Relaxed structures from a DFT study of P on C's site at the C core of the basal 90° Shockley partial in SiC (P63mc)

They can include metastable forms and reference structures, such as a clean host or a free molecule. Learned potentials proposed many of the starting structures, and made any amorphous part.

The defect in the dipole's cell (C447PSi448, net moment 0.9 μB), relaxed in r2SCAN:
896
Lattice="19.5527 -20.1928 -1.5565 17.7566 20.1928 1.5522 0 0 12.3107" pbc="T T T"
C 8.887 -5.505 -0.06
Si 8.929 -2.578 -0.134
C 17.578 -17.966 -0.015
Si 19.369 -17.342 -0.01
C 19.458 -15.448 -0.012
Si 15.943 -14.797 -0.012
Si 21.246 -14.823 -0.013
C 15.974 -12.905 -0.012
C 21.288 -12.919 -0.014
Si 14.21 -12.278 -0.012
Si 19.516 -12.288 -0.012
Si 24.856 -12.305 -0.02
C 14.207 -10.403 -0.012
C 19.523 -10.395 -0.012
C 24.866 -10.393 -0.014
Si 12.432 -9.795 -0.013
Si 17.745 -9.767 -0.011
Si 23.085 -9.753 -0.012
Si 28.433 -9.755 -0.016
C 12.413 -7.919 -0.018
C 17.721 -7.873 -0.01
C 23.076 -7.842 -0.009
C 28.441 -7.827 -0.009
Si 8.882 -7.362 -0.034
Si 14.174 -7.288 -0.01
Si 19.491 -7.241 -0.009
Si 24.858 -7.195 -0.009
Si 30.234 -7.202 -0.017
C 14.133 -5.409 -0.006
C 19.438 -5.351 -0.007
C 24.829 -5.284 -0.003
C 30.26 -5.286 -0.021
Si 10.658 -4.913 -0.016
Si 5.402 -4.82 -0.02
Si 15.88 -4.751 -0.005
Si 21.203 -4.706 -0.009
Si 32.08 -4.688 -0.012
Si 26.619 -4.616 0.031
C 10.668 -3.074 -0.007
C 5.487 -2.928 -0.018
C 15.782 -2.859 0.003
C 21.089 -2.811 -0.011
C 32.162 -2.784 -0.017
Si 14.003 -2.256 0.007
Si 3.78 -2.24 0.01
Si 19.271 -2.198 -0.005
Si 24.644 -2.115 0.012
Si 30.374 -2.107 -0.029
C 13.814 -0.365 0.037
C 19.061 -0.313 -0.002
C 36.007 -0.306 -0.006
C 26.564 -2.683 0.091
C 4.048 -0.349 0.069
Si 5.92 0.248 0.116
Si 12.046 0.253 0.095
Si 27.171 0.537 0.37
C 8.049 -3.07 1.409
Si 9.409 0.315 1.402
Si 25.081 0.534 1.404
C 20.229 -17.98 1.531
Si 22.035 -17.36 1.534
C 22.121 -15.464 1.527
C 16.809 -15.432 1.526
Si 18.587 -14.809 1.526
Si 23.92 -14.846 1.521
C 13.329 -12.884 1.528
C 18.628 -12.912 1.526
C 23.958 -12.934 1.521
Si 16.861 -12.283 1.526
Si 22.182 -12.293 1.525
C 11.551 -10.413 1.527
C 16.862 -10.399 1.527
C 22.192 -10.392 1.527
C 27.541 -10.402 1.523
Si 9.774 -9.813 1.524
Si 15.087 -9.779 1.527
Si 20.41 -9.761 1.528
Si 25.76 -9.749 1.525
C 9.765 -7.947 1.513
C 15.064 -7.895 1.527
C 20.392 -7.861 1.53
C 25.762 -7.828 1.529
Si 11.532 -7.335 1.529
Si 16.827 -7.259 1.53
Si 22.168 -7.224 1.53
Si 27.548 -7.184 1.534
C 6.246 -5.471 1.518
C 11.512 -5.472 1.536
C 16.774 -5.372 1.533
C 22.119 -5.329 1.531
C 27.556 -5.265 1.546
Si 8.016 -4.917 1.48
Si 13.246 -4.791 1.532
Si 18.53 -4.727 1.532
Si 23.893 -4.674 1.534
Si 29.384 -4.654 1.532
C 2.883 -2.875 1.54
C 13.17 -2.896 1.543
C 18.417 -2.834 1.535
C 23.777 -2.78 1.536
C 29.454 -2.758 1.532
Si 6.357 -2.364 1.534
Si 11.4 -2.317 1.539
Si 16.619 -2.217 1.544
Si 21.942 -2.175 1.533
Si 33.115 -2.173 1.526
C 1.339 -0.319 1.549
C 21.695 -0.293 1.531
C 33.358 -0.282 1.499
Si 19.898 0.328 1.541
Si 35.158 0.337 1.522
Si 29.927 0.395 1.523
C 3.351 2.194 1.549
C 8.962 2.151 1.455
C 19.725 2.22 1.542
Si 5.176 2.802 1.544
Si 10.762 2.79 1.526
Si 16.157 2.825 1.546
Si 21.47 2.864 1.54
Si 31.86 2.893 1.543
C 5.251 4.702 1.535
C 10.693 4.679 1.532
C 16.069 4.714 1.543
C 21.397 4.748 1.545
C 31.924 4.779 1.542
Si 7.054 5.319 1.512
Si 12.475 5.329 1.54
Si 17.84 5.356 1.543
Si 28.429 5.455 1.548
C 7.082 7.238 1.527
C 12.448 7.235 1.541
C 17.8 7.25 1.543
C 23.119 7.28 1.547
C 28.428 7.321 1.543
Si 10.658 7.862 1.538
Si 16.015 7.871 1.543
Si 21.342 7.883 1.544
Si 26.653 7.911 1.548
C 10.659 9.778 1.541
C 16.007 9.765 1.544
C 21.328 9.761 1.542
C 26.644 9.773 1.539
Si 14.229 10.405 1.544
Si 19.556 10.393 1.543
Si 24.867 10.377 1.54
C 24.864 12.246 1.535
C 14.25 12.31 1.546
C 19.569 12.284 1.544
Si 16.038 12.929 1.546
Si 21.343 12.893 1.542
C 16.093 14.822 1.549
C 21.385 14.776 1.543
Si 17.887 15.448 1.549
Si 27.662 -2.092 1.607
C 11.167 -0.413 1.601
C 16.405 -0.331 1.562
Si 3.143 0.305 1.566
Si 14.594 0.289 1.591
C 14.382 2.181 1.551
C 30.084 2.288 1.557
C 24.912 2.386 1.551
Si 26.664 2.99 1.602
C 26.667 4.845 1.573
Si 23.148 5.401 1.551
C 18 17.343 1.555
Si 16.252 17.994 1.551
C 28.157 -0.239 1.737
C 6.743 -0.528 1.762
C 8.26 -0.539 2.515
Si 8.807 -2.366 2.927
C 8.879 -5.494 3.032
Si 24.685 -2.119 3.044
C 24.411 -0.237 3.001
C 30.819 -0.249 3.014
Si 22.557 0.359 3.049
Si 7.925 2.755 2.994
C 7.952 4.663 3.035
C 17.574 -17.965 3.064
Si 19.365 -17.34 3.067
C 19.454 -15.447 3.066
Si 15.954 -14.784 3.066
Si 21.242 -14.822 3.065
C 15.981 -12.898 3.067
C 21.287 -12.919 3.063
Si 14.212 -12.28 3.068
Si 19.515 -12.288 3.065
Si 24.856 -12.304 3.058
C 14.209 -10.406 3.067
C 19.522 -10.395 3.067
C 24.867 -10.393 3.064
Si 12.435 -9.8 3.066
Si 17.744 -9.768 3.067
Si 23.085 -9.753 3.066
Si 28.433 -9.753 3.064
C 12.419 -7.93 3.063
C 17.721 -7.875 3.068
C 23.076 -7.842 3.068
C 28.441 -7.826 3.074
Si 8.883 -7.354 3.052
Si 14.175 -7.287 3.065
Si 19.49 -7.242 3.069
Si 24.858 -7.197 3.068
Si 30.234 -7.202 3.075
C 14.134 -5.407 3.066
C 19.436 -5.352 3.071
C 24.832 -5.287 3.069
C 30.262 -5.287 3.084
Si 5.4 -4.826 3.068
Si 10.617 -4.841 3.054
Si 15.878 -4.748 3.072
Si 21.201 -4.708 3.07
Si 32.086 -4.696 3.074
Si 26.622 -4.619 3.075
C 5.486 -2.946 3.075
C 10.572 -2.941 3.062
C 15.774 -2.854 3.078
C 21.083 -2.816 3.071
C 32.181 -2.802 3.078
C 26.573 -2.687 3.078
Si 3.774 -2.249 3.081
Si 13.987 -2.248 3.088
Si 19.268 -2.199 3.075
Si 30.412 -2.111 3.069
C 3.965 -0.352 3.107
C 13.713 -0.364 3.143
C 19.052 -0.315 3.074
C 35.996 -0.304 3.073
Si 5.753 0.245 3.145
Si 0.496 0.322 3.09
Si 17.256 0.312 3.089
Si 32.563 0.361 3.051
C 6.064 2.136 3.068
C 11.663 2.125 3.09
C 17.071 2.205 3.083
C 22.355 2.246 3.081
C 32.711 2.255 3.075
C 27.528 2.376 3.148
Si 13.457 2.79 3.093
Si 18.827 2.844 3.079
Si 24.072 2.928 3.101
Si 34.487 2.87 3.075
Si 29.279 2.997 3.092
C 13.379 4.686 3.081
C 18.742 4.73 3.081
C 24.032 4.8 3.101
C 29.302 4.85 3.082
Si 9.758 5.293 3.069
Si 15.16 5.339 3.083
Si 20.502 5.372 3.083
Si 25.785 5.442 3.107
Si 31.074 5.434 3.081
C 9.762 7.217 3.076
C 15.124 7.241 3.082
C 20.464 7.26 3.083
C 25.771 7.309 3.091
Si 7.98 7.872 3.07
Si 13.336 7.866 3.082
Si 18.684 7.877 3.082
Si 23.995 7.899 3.086
Si 29.313 7.915 3.082
C 13.332 9.771 3.083
C 18.672 9.763 3.082
C 23.983 9.766 3.08
Si 11.553 10.424 3.081
Si 16.898 10.399 3.083
Si 22.209 10.384 3.081
C 11.568 12.346 3.085
C 16.917 12.296 3.084
C 22.212 12.263 3.08
Si 18.697 12.916 3.084
Si 23.983 12.854 3.075
Si 13.365 12.953 3.084
C 18.75 14.804 3.086
C 13.41 14.852 3.085
Si 20.533 15.424 3.085
Si 15.219 15.467 3.087
C 15.325 17.364 3.087
Si 18.904 17.979 3.093
Si 11.846 0.225 3.201
Si 27.877 0.564 3.443
Si 8.312 0.222 4.326
C 8.05 -3.009 4.507
Si 29.971 0.54 4.472
C 8.784 2.088 4.51
C 20.227 -17.979 4.605
Si 22.032 -17.356 4.607
C 22.119 -15.461 4.602
C 16.807 -15.435 4.605
Si 18.587 -14.81 4.606
Si 23.916 -14.845 4.595
C 13.325 -12.891 4.607
C 18.627 -12.913 4.605
C 23.957 -12.933 4.597
Si 16.861 -12.283 4.606
Si 22.181 -12.293 4.602
C 11.552 -10.413 4.604
C 16.862 -10.398 4.607
C 22.192 -10.392 4.604
C 27.54 -10.401 4.599
Si 9.775 -9.815 4.601
Si 15.087 -9.777 4.605
Si 20.411 -9.76 4.605
Si 25.76 -9.748 4.603
C 9.767 -7.951 4.588
C 15.063 -7.892 4.605
C 20.393 -7.859 4.607
C 25.76 -7.825 4.608
Si 11.53 -7.327 4.592
Si 16.826 -7.258 4.607
Si 22.17 -7.221 4.607
Si 27.543 -7.175 4.613
C 6.254 -5.468 4.598
C 11.508 -5.46 4.586
C 16.773 -5.372 4.61
C 22.126 -5.324 4.608
C 27.534 -5.241 4.625
Si 8.016 -4.874 4.563
Si 13.25 -4.8 4.605
Si 18.529 -4.727 4.61
Si 23.905 -4.667 4.607
Si 29.339 -4.603 4.609
C 2.881 -2.87 4.619
C 13.183 -2.917 4.614
C 18.415 -2.834 4.613
C 23.812 -2.765 4.599
C 29.337 -2.629 4.605
Si 11.418 -2.365 4.63
Si 6.364 -2.302 4.611
Si 16.617 -2.217 4.618
Si 21.954 -2.173 4.603
Si 33.125 -2.174 4.608
C 1.349 -0.319 4.637
C 16.412 -0.331 4.625
C 21.697 -0.293 4.58
C 33.358 -0.283 4.605
Si 14.606 0.29 4.644
Si 19.898 0.328 4.602
Si 35.155 0.338 4.615
Si 25.12 0.386 4.6
C 3.361 2.19 4.632
C 14.399 2.182 4.624
C 19.721 2.22 4.616
C 24.959 2.284 4.632
C 30.142 2.39 4.621
Si 10.678 2.694 4.602
Si 5.191 2.789 4.627
Si 16.164 2.827 4.621
Si 21.464 2.864 4.617
Si 31.894 2.935 4.617
C 10.655 4.626 4.611
C 5.255 4.694 4.615
C 16.074 4.715 4.62
C 21.395 4.75 4.621
C 26.664 4.832 4.649
C 31.943 4.808 4.618
Si 7.059 5.311 4.591
Si 12.453 5.302 4.617
Si 17.842 5.357 4.62
Si 23.142 5.414 4.627
Si 28.429 5.445 4.631
C 7.083 7.234 4.606
C 12.438 7.22 4.618
C 17.801 7.251 4.621
C 23.115 7.288 4.625
C 28.428 7.314 4.623
Si 10.655 7.862 4.615
Si 16.016 7.872 4.62
Si 21.34 7.887 4.622
Si 26.653 7.91 4.627
C 10.658 9.778 4.619
C 16.007 9.766 4.621
C 21.326 9.763 4.621
C 26.645 9.771 4.617
Si 14.23 10.407 4.621
Si 19.555 10.393 4.621
Si 24.868 10.378 4.618
C 24.866 12.248 4.613
C 14.25 12.313 4.623
C 19.568 12.283 4.622
Si 16.038 12.93 4.623
Si 21.342 12.892 4.62
C 16.093 14.823 4.625
C 21.383 14.773 4.622
Si 17.887 15.449 4.625
C 17.998 17.346 4.63
Si 16.248 17.995 4.628
Si 27.381 -2.064 4.673
C 6.572 -0.405 4.691
Si 3.163 0.301 4.66
Si 26.67 2.971 4.675
C 11.027 -0.533 4.835
C 26.894 -0.232 4.799
C 9.485 -0.549 5.513
Si 8.97 -2.385 5.977
C 17.578 -17.966 6.14
Si 19.369 -17.342 6.145
C 19.457 -15.449 6.144
Si 15.943 -14.797 6.144
Si 21.245 -14.823 6.143
C 15.974 -12.905 6.144
C 21.288 -12.919 6.142
Si 14.21 -12.278 6.144
Si 19.516 -12.288 6.143
Si 24.854 -12.302 6.135
C 14.207 -10.403 6.143
C 19.523 -10.395 6.144
C 24.866 -10.392 6.141
Si 12.432 -9.794 6.142
Si 17.745 -9.767 6.144
Si 23.084 -9.752 6.143
Si 28.433 -9.754 6.139
C 12.413 -7.918 6.138
C 17.722 -7.873 6.145
C 23.076 -7.842 6.146
C 28.441 -7.827 6.146
Si 8.883 -7.358 6.123
Si 14.173 -7.285 6.144
Si 19.491 -7.241 6.146
Si 24.858 -7.195 6.147
Si 30.234 -7.202 6.138
C 8.888 -5.506 6.096
C 14.131 -5.406 6.148
C 19.438 -5.351 6.148
C 30.26 -5.286 6.134
Si 10.643 -4.888 6.138
Si 5.399 -4.82 6.132
Si 15.877 -4.749 6.149
Si 21.204 -4.706 6.146
Si 32.08 -4.688 6.143
C 10.65 -3.055 6.15
C 5.475 -2.936 6.131
C 21.089 -2.811 6.144
C 32.162 -2.783 6.138
Si 19.272 -2.198 6.149
Si 30.374 -2.107 6.126
C 24.235 -0.261 6.104
C 36.004 -0.306 6.147
C 30.641 -0.216 6.078
Si 22.492 0.35 6.13
Si 32.496 0.371 6.124
C 11.686 2.125 6.142
Si 7.939 2.736 6.094
C 7.955 4.657 6.126
Si 9.758 5.293 6.144
Si 7.98 7.875 6.146
C 24.83 -5.283 6.152
Si 26.619 -4.616 6.186
C 15.777 -2.857 6.157
C 26.565 -2.683 6.246
Si 13.994 -2.253 6.16
Si 3.774 -2.24 6.162
Si 24.644 -2.115 6.167
C 13.789 -0.364 6.183
C 4.03 -0.348 6.219
C 19.063 -0.313 6.151
Si 11.994 0.233 6.225
Si 0.487 0.324 6.162
Si 17.253 0.312 6.164
C 6.088 2.144 6.18
C 17.07 2.204 6.162
C 22.346 2.245 6.152
C 32.699 2.256 6.154
C 27.516 2.353 6.227
Si 13.466 2.8 6.153
Si 18.828 2.841 6.159
Si 24.067 2.932 6.155
Si 29.271 2.946 6.175
Si 34.482 2.867 6.157
C 13.383 4.692 6.156
C 18.742 4.729 6.159
C 24.029 4.801 6.159
C 29.296 4.819 6.168
Si 15.162 5.341 6.157
Si 20.502 5.371 6.161
Si 25.784 5.44 6.181
Si 31.067 5.423 6.159
C 9.762 7.219 6.152
C 15.126 7.242 6.158
C 20.464 7.26 6.161
C 25.77 7.307 6.167
Si 13.337 7.864 6.156
Si 18.684 7.877 6.16
Si 23.995 7.899 6.163
Si 29.314 7.916 6.16
C 13.334 9.768 6.158
C 18.671 9.763 6.16
C 23.983 9.766 6.158
Si 11.555 10.419 6.158
Si 16.897 10.399 6.16
Si 22.21 10.385 6.159
C 11.573 12.335 6.162
C 16.916 12.296 6.162
C 22.215 12.265 6.158
Si 18.696 12.916 6.161
Si 23.989 12.859 6.153
Si 13.368 12.95 6.164
C 13.416 14.848 6.167
C 18.748 14.805 6.163
Si 20.531 15.426 6.162
Si 15.222 15.465 6.165
C 15.331 17.362 6.168
Si 18.903 17.979 6.172
Si 5.893 0.249 6.266
Si 27.171 0.537 6.526
Si 9.405 0.226 7.334
C 8.061 -3.026 7.521
Si 8.024 -4.88 7.613
Si 25.081 0.534 7.559
C 8.966 2.115 7.566
C 20.229 -17.981 7.687
Si 22.035 -17.361 7.69
C 22.122 -15.465 7.684
C 16.809 -15.433 7.682
Si 18.588 -14.81 7.682
Si 23.92 -14.847 7.676
C 13.329 -12.884 7.683
C 18.628 -12.912 7.682
C 23.959 -12.935 7.676
Si 16.861 -12.283 7.681
Si 22.182 -12.293 7.68
C 11.551 -10.413 7.682
C 16.862 -10.399 7.682
C 22.192 -10.392 7.682
C 27.541 -10.402 7.678
Si 9.775 -9.813 7.679
Si 15.088 -9.779 7.682
Si 20.41 -9.761 7.683
Si 25.76 -9.749 7.68
C 9.766 -7.947 7.667
C 15.065 -7.895 7.681
C 20.392 -7.861 7.685
C 25.762 -7.828 7.685
Si 11.53 -7.328 7.682
Si 16.827 -7.259 7.684
Si 22.168 -7.224 7.685
Si 27.548 -7.184 7.69
C 6.253 -5.46 7.67
C 11.508 -5.463 7.687
C 16.775 -5.372 7.686
C 22.12 -5.329 7.687
C 27.557 -5.265 7.702
Si 13.244 -4.789 7.686
Si 18.531 -4.727 7.687
Si 23.893 -4.674 7.689
Si 29.384 -4.654 7.688
C 2.877 -2.877 7.692
C 13.169 -2.896 7.699
C 18.418 -2.834 7.689
C 23.777 -2.78 7.691
C 29.454 -2.758 7.688
Si 6.35 -2.368 7.67
Si 11.398 -2.309 7.682
Si 16.62 -2.217 7.694
Si 21.942 -2.175 7.688
Si 33.115 -2.173 7.682
C 11.152 -0.419 7.75
C 1.327 -0.32 7.701
C 16.407 -0.331 7.708
C 21.695 -0.293 7.686
C 33.358 -0.282 7.655
Si 3.123 0.305 7.712
Si 14.595 0.289 7.728
Si 19.898 0.328 7.695
Si 35.158 0.336 7.678
Si 29.927 0.395 7.679
C 3.346 2.194 7.703
C 14.385 2.181 7.703
C 19.726 2.22 7.697
C 30.084 2.288 7.713
C 24.912 2.386 7.707
Si 5.171 2.804 7.691
Si 10.752 2.771 7.668
Si 16.158 2.825 7.7
Si 21.47 2.864 7.695
Si 31.86 2.893 7.698
C 5.248 4.704 7.689
C 10.69 4.67 7.686
C 16.07 4.714 7.697
C 21.397 4.748 7.7
C 26.667 4.845 7.729
C 31.924 4.779 7.698
Si 7.05 5.328 7.658
Si 12.472 5.324 7.693
Si 17.84 5.356 7.698
Si 23.148 5.401 7.706
Si 28.429 5.455 7.703
C 7.08 7.244 7.68
C 12.447 7.232 7.696
C 17.8 7.25 7.698
C 23.119 7.28 7.703
C 28.428 7.32 7.698
Si 10.658 7.863 7.692
Si 16.015 7.871 7.698
Si 21.342 7.884 7.7
Si 26.652 7.911 7.704
C 10.659 9.779 7.697
C 16.007 9.765 7.699
C 21.328 9.762 7.698
C 26.644 9.773 7.695
Si 14.229 10.404 7.699
Si 19.557 10.393 7.699
Si 24.868 10.378 7.696
C 24.866 12.247 7.691
C 14.25 12.309 7.701
C 19.569 12.283 7.699
Si 16.038 12.929 7.701
Si 21.343 12.893 7.697
C 16.092 14.822 7.704
C 21.383 14.774 7.697
Si 17.886 15.447 7.703
C 17.998 17.343 7.708
Si 16.25 17.994 7.706
Si 27.662 -2.092 7.762
Si 26.664 2.989 7.757
C 6.691 -0.527 7.877
C 28.157 -0.239 7.892
C 8.204 -0.51 8.542
Si 8.791 -2.348 9.061
Si 7.929 2.78 9.103
C 17.574 -17.965 9.22
Si 19.366 -17.341 9.223
C 19.455 -15.448 9.221
Si 15.953 -14.784 9.221
Si 21.243 -14.823 9.221
C 15.98 -12.898 9.222
C 21.287 -12.919 9.219
Si 14.212 -12.28 9.223
Si 19.515 -12.288 9.221
Si 24.857 -12.305 9.213
C 14.209 -10.406 9.222
C 19.522 -10.395 9.222
C 24.868 -10.394 9.219
Si 12.435 -9.799 9.219
Si 17.744 -9.768 9.222
Si 23.085 -9.754 9.221
Si 28.433 -9.754 9.22
C 12.42 -7.929 9.214
C 17.721 -7.875 9.223
C 23.076 -7.843 9.223
C 28.441 -7.826 9.229
Si 8.883 -7.35 9.199
Si 14.177 -7.289 9.218
Si 19.49 -7.242 9.224
Si 24.858 -7.197 9.224
Si 30.234 -7.202 9.23
C 8.878 -5.488 9.173
C 14.137 -5.41 9.218
C 19.436 -5.352 9.226
C 24.832 -5.287 9.225
C 30.262 -5.287 9.239
Si 5.398 -4.826 9.218
Si 10.615 -4.835 9.205
Si 15.88 -4.749 9.225
Si 21.201 -4.708 9.226
Si 32.086 -4.696 9.229
Si 26.622 -4.619 9.231
C 5.482 -2.946 9.223
C 10.567 -2.929 9.216
C 15.78 -2.855 9.231
C 21.083 -2.816 9.226
C 32.181 -2.802 9.233
C 26.572 -2.687 9.234
Si 3.766 -2.255 9.231
Si 13.997 -2.249 9.235
Si 19.268 -2.2 9.229
Si 24.684 -2.119 9.2
Si 30.412 -2.111 9.225
C 19.051 -0.316 9.228
C 35.995 -0.304 9.23
C 24.411 -0.237 9.156
C 30.82 -0.249 9.169
Si 0.495 0.322 9.247
Si 17.255 0.312 9.24
Si 22.556 0.359 9.205
Si 32.563 0.361 9.206
C 6.062 2.13 9.215
C 11.669 2.124 9.237
C 17.071 2.205 9.237
C 22.355 2.246 9.237
C 32.711 2.255 9.231
Si 13.461 2.793 9.243
Si 18.827 2.843 9.234
Si 34.487 2.87 9.231
Si 29.279 2.997 9.248
C 7.951 4.677 9.174
C 13.38 4.688 9.235
C 18.742 4.73 9.236
C 29.302 4.85 9.238
Si 9.761 5.295 9.218
Si 15.161 5.34 9.237
Si 20.502 5.372 9.238
Si 31.074 5.434 9.236
C 9.763 7.219 9.23
C 15.125 7.241 9.237
C 20.464 7.26 9.238
C 25.771 7.309 9.247
Si 7.98 7.872 9.224
Si 13.336 7.865 9.236
Si 18.684 7.877 9.237
Si 23.995 7.9 9.241
Si 29.313 7.915 9.237
C 13.332 9.77 9.238
C 18.671 9.763 9.237
C 23.983 9.767 9.235
Si 11.553 10.424 9.236
Si 16.898 10.399 9.238
Si 22.21 10.386 9.236
C 11.568 12.346 9.24
C 16.916 12.296 9.239
C 22.215 12.267 9.235
Si 18.696 12.915 9.239
Si 23.988 12.863 9.229
Si 13.365 12.953 9.239
C 18.748 14.804 9.241
C 13.41 14.852 9.24
Si 20.53 15.422 9.238
Si 15.219 15.467 9.242
C 15.325 17.364 9.243
Si 18.9 17.978 9.247
C 3.93 -0.357 9.254
C 13.737 -0.363 9.279
Si 5.694 0.237 9.265
Si 11.897 0.234 9.3
C 27.528 2.376 9.303
Si 24.072 2.928 9.257
C 24.032 4.799 9.256
Si 25.784 5.442 9.262
Si 27.877 0.564 9.598
Si 8.156 0.347 10.238
C 8.034 -3.033 10.644
Si 29.971 0.54 10.627
C 8.77 2.136 10.638
C 9.766 -7.948 10.74
Si 11.531 -7.331 10.743
C 11.512 -5.463 10.735
Si 8.005 -4.896 10.7
C 21.696 -0.293 10.735
Si 10.687 2.703 10.744
Si 7.062 5.309 10.744
C 20.229 -17.979 10.761
Si 22.035 -17.357 10.764
C 22.122 -15.463 10.758
C 16.807 -15.435 10.76
Si 18.587 -14.81 10.761
Si 23.92 -14.847 10.752
C 13.325 -12.89 10.762
C 18.627 -12.913 10.76
C 23.959 -12.935 10.752
Si 16.861 -12.283 10.761
Si 22.182 -12.294 10.757
C 11.551 -10.412 10.759
C 16.862 -10.398 10.762
C 22.193 -10.392 10.76
C 27.54 -10.403 10.755
Si 9.775 -9.814 10.754
Si 15.087 -9.777 10.76
Si 20.411 -9.761 10.761
Si 25.761 -9.749 10.758
C 15.063 -7.892 10.76
C 20.393 -7.859 10.762
C 25.76 -7.826 10.763
Si 16.826 -7.258 10.762
Si 22.17 -7.222 10.763
Si 27.543 -7.175 10.768
C 6.246 -5.474 10.751
C 16.774 -5.372 10.765
C 22.126 -5.324 10.764
C 27.534 -5.241 10.781
Si 13.26 -4.809 10.758
Si 18.53 -4.727 10.765
Si 23.904 -4.668 10.762
Si 29.338 -4.603 10.764
C 2.884 -2.87 10.777
C 13.204 -2.929 10.767
C 18.416 -2.835 10.769
C 23.811 -2.765 10.754
C 29.337 -2.63 10.76
Si 11.448 -2.396 10.772
Si 6.356 -2.305 10.755
Si 16.62 -2.218 10.773
Si 21.953 -2.173 10.758
Si 33.126 -2.174 10.764
Si 27.381 -2.064 10.829
C 6.538 -0.402 10.81
C 1.349 -0.32 10.796
C 16.416 -0.332 10.78
C 33.359 -0.283 10.761
Si 3.162 0.299 10.822
Si 14.614 0.291 10.794
Si 19.896 0.327 10.757
Si 35.156 0.338 10.772
Si 25.12 0.386 10.755
C 3.365 2.187 10.788
C 14.398 2.183 10.779
C 19.72 2.22 10.772
C 24.959 2.284 10.788
C 30.142 2.39 10.776
Si 5.195 2.785 10.782
Si 16.165 2.827 10.776
Si 21.464 2.864 10.773
Si 31.894 2.936 10.772
Si 26.67 2.971 10.83
C 10.657 4.629 10.764
C 5.259 4.69 10.769
C 16.074 4.716 10.775
C 21.394 4.749 10.776
C 26.664 4.832 10.804
C 31.943 4.808 10.773
Si 12.456 5.305 10.771
Si 17.843 5.357 10.775
Si 23.142 5.414 10.782
Si 28.429 5.445 10.786
C 7.084 7.232 10.761
C 12.439 7.221 10.773
C 17.801 7.251 10.776
C 23.115 7.288 10.78
C 28.428 7.314 10.779
Si 10.656 7.863 10.77
Si 16.016 7.872 10.775
Si 21.34 7.887 10.777
Si 26.653 7.91 10.782
C 10.659 9.779 10.774
C 16.007 9.766 10.776
C 21.326 9.764 10.775
C 26.644 9.772 10.772
Si 14.23 10.407 10.776
Si 19.555 10.393 10.776
Si 24.868 10.379 10.772
C 14.25 12.313 10.778
C 19.568 12.283 10.777
C 24.866 12.25 10.767
Si 16.038 12.93 10.778
Si 21.342 12.892 10.775
C 16.092 14.823 10.78
C 21.381 14.773 10.776
Si 17.887 15.449 10.781
C 17.998 17.346 10.787
Si 16.248 17.994 10.784
C 11.205 -0.533 10.935
C 26.894 -0.232 10.954
P 9.515 -0.498 11.618
C 30.641 -0.216 12.234
C 24.234 -0.261 12.259
Si 0.491 0.324 12.322
Si 17.25 0.311 12.322
Si 22.491 0.35 12.285
Si 32.496 0.372 12.279
C 6.097 2.141 12.339
C 11.684 2.129 12.3
C 17.068 2.204 12.318
C 22.346 2.245 12.307
C 32.699 2.256 12.31
Si 7.936 2.74 12.255
Si 13.47 2.806 12.308
Si 18.827 2.84 12.314
Si 24.067 2.932 12.31
Si 29.271 2.946 12.33
Si 34.482 2.867 12.312
C 7.959 4.656 12.284
C 13.384 4.695 12.311
C 18.742 4.728 12.315
C 24.029 4.801 12.314
C 29.296 4.819 12.324
Si 9.761 5.295 12.299
Si 15.164 5.343 12.312
Si 20.502 5.371 12.316
Si 25.784 5.44 12.336
Si 31.067 5.423 12.314
C 9.763 7.219 12.307
C 15.127 7.243 12.313
C 20.464 7.259 12.316
C 25.77 7.307 12.323
Si 7.98 7.872 12.303
Si 13.338 7.865 12.311
Si 18.684 7.877 12.315
Si 23.994 7.899 12.318
Si 29.313 7.917 12.315
C 13.334 9.769 12.313
C 18.671 9.763 12.315
C 23.983 9.766 12.313
Si 11.555 10.419 12.314
Si 16.897 10.399 12.316
Si 22.209 10.384 12.314
C 11.574 12.335 12.318
C 16.916 12.296 12.317
C 22.213 12.263 12.313
Si 18.696 12.916 12.316
Si 23.985 12.854 12.308
Si 13.368 12.95 12.319
C 13.416 14.848 12.322
C 18.749 14.805 12.319
Si 20.532 15.425 12.318
Si 15.222 15.465 12.321
C 15.332 17.362 12.324
Si 18.905 17.978 12.33
C 27.516 2.354 12.382
